HSE03 gives MgScSe2I (space group I-4m2) (at 3 GPa) a computed direct gap Eg,dir of 2.526 eV.
DFT (r2SCAN) gives PbPtSi (space group No. 216) a mass per unit volume of 11.26 g/cm3, a ⟨dNN⟩ of 2.742 Å, a length of lattice vector a of 6.332 Å and an average nearest-neighbor distance at the 4-coordinate Pb site of 2.742 Å.
PET-OMAD-S (machine-learned potential) predicts that ordered Hf0.5Ti0.5O2 (space group No. 26) (-1.5% biaxial strain in the (100) plane) has a cell volume per atom of 18 Å³ per atom.
DFT (PBE) predicts that SnGe7Si2 (space group R3m) (+2.25% biaxial strain in the (0001) plane) has an E_strained − E_unstrained of 9.774 meV per atom and an average in-plane normal stress (+ tensile, − compressive) of 2.914 GPa.